Calculated properties

FeTaTi2(110) (P4/mmm), t_film = 12.6 Å
functional: optB86b-vdW
theoretical band gap Eg: 0.0 eV